| Formula | Symmetry | System | Method | Remark | Result |
|---|---|---|---|---|---|
| LaSeF(101̄0)/cubic ZnS(110) interface | - | - | r2SCAN+rVV10 with HSE06 band edges | - | valence offset (film less substrate) 0.440 eV; conduction offset (film less substrate) -0.516 eV |
| KY₄CoNi₂C₉ | Pmn2₁ | - | GGA-PBEsol | - | density 4.74 g/cm³; energy above competing phases 102 meV/atom; states at Fermi level 0.28 per eV per atom |
| LaSc26Bi13 | P4mm | - | r2SCAN+rVV10 | the magnetic order is undecided | largest atomic moment 0.56 μB; magnetisation 0.09 T; size of the spin polarisation at Fermi level 20 %; lead of parallel spins over the best other order 1 meV per magnetic atom |
| Fm-3m Al(111) on Pm-3m CsBr(110) | - | - | r2SCAN+rVV10 with HSE06 band edges | this method failed a lab check: a barrier's change between two metals on one substrate | electron barrier 2.86 eV; hole barrier 2.71 eV |
| WTe₂/PtSTe heterobilayer | - | - | r2SCAN+rVV10 with HSE06 band edges | this method failed a lab check: barrier for holes | hole barrier from the lower sheet into the upper -0.234 eV |
| R-3m PdCoO2(01-12) on P-3m1 Ta2C(01-11) | - | - | r2SCAN+rVV10 | - | work of separation 3.12 J/m²; shortest distance across 1.97 Å; contact potential 0.434 eV |
| BaZrO₃(100)/Ba₂ZrO₄(001) interface | - | - | r2SCAN+rVV10 with HSE06 band edges | - | valence offset (film less substrate) -0.108 eV; conduction offset (film less substrate) -0.0391 eV |
| tetragonal MoO₂(100)/CuAlS₂(103) junction | - | - | r2SCAN+rVV10 | - | shortest distance across 1.82 Å; interface dipole 0.0719 eV |
| W on CdS(0001) | - | - | r2SCAN with HSE06 band edges | this method failed a lab check: a barrier's change between two contacts on one III–V crystal; this method failed a lab check: a barrier's change between two nitrides or other such compounds on Si or Ge | electron barrier -0.172 eV; hole barrier 2.34 eV |
| Zn8TeSe7 | F-43m | - | r²SCAN | - | bulk modulus 63 GPa |
| MgBr₂(0001)/Sr₂PdO₃(101) interface | - | - | r2SCAN+rVV10 with HSE06 band edges | - | valence offset (film less substrate) -4.57 eV; conduction offset (film less substrate) -1.14 eV |
| HfTi₃N | Pm3̄m | - | r²SCAN | - | volume 15.1 Å³ per atom |
| HfSe₂(0001)/Ba₅Ta₄O₁₅(0001) junction | - | - | r2SCAN+rVV10 | - | work of separation 0.307 J/m²; shortest distance across 3.29 Å; interface dipole 0.336 eV |
| Zr(0001)/AlGaN₂(100) [wurtzite (11-20)] junction, coincidence cell 4 | - | - | r2SCAN+rVV10 | this method failed a lab check: work of separation | work of separation 3.33 J/m² |
| Au₃Sr/amorphous ZrO₂ | - | - | r2SCAN with HSE06 band edges | a learned potential made the glass; doubtful | hole barrier 4.15 eV |
| Zr₄InSi₄ | Immm | - | r²SCAN | - | mass that the first step takes up as Al 27.3 % |
| Ta3Mo2B2 | Cmmm | - | r²SCAN | - | formation energy -0.57 eV per atom |
| R-3c LaAlO3(11-20) on P2/c InNbO4(110) | - | - | r2SCAN+rVV10 | - | work of separation 1.99 J/m²; shortest distance across 1.92 Å; interface dipole 0.275 eV |
| LiCl(100)/CaSO₄(010) interface | - | - | r2SCAN+rVV10 with HSE06 band edges | - | valence offset (film less substrate) 0.857 eV; conduction offset (film less substrate) 0.533 eV |
| Tl2Ge2O7 | C2/m | (110) surface | r²SCAN | - | surface energy 0.71 J/m² |
| P42/mnm MgF2(100) on Fm-3m CaF2(110) | - | - | r2SCAN+rVV10 | - | work of separation 0.597 J/m²; shortest distance across 1.95 Å; interface dipole 3.15 eV |
| Zn₂Cr₇SbSe₂S₆ | P3̄1m | - | r²SCAN | - | formation energy -0.65 eV per atom |
| NdOCl(001)/AgGaS₂(101) interface | - | - | r2SCAN+rVV10 with HSE06 band edges | 4f levels left out | valence offset (film less substrate) -2.14 eV; conduction offset (film less substrate) 1.53 eV |
| Pm-3m SrTiO3(100) on Cmce Bi2TeO6(010) | - | - | r2SCAN+rVV10 | - | work of separation 1.69 J/m²; shortest distance across 2.00 Å; interface dipole -0.835 eV |